Simulation summary

r²SCAN gives Mg15Sc (P-6m2) a lattice constant a of 6.413 Å and a lattice constant c of 10.22 Å.
r²SCAN predicts that Na substituting for Ca in Ba2CaTaO6 (C2/m) (1 in 4) has a lattice constant a of 10.40 Å, a lattice constant b of 5.987 Å, a lattice constant c of 6.039 Å, a mean distance from the doped site to its 6 nearest neighbours of 2.304 Å and a change in volume per atom of -0.230 %.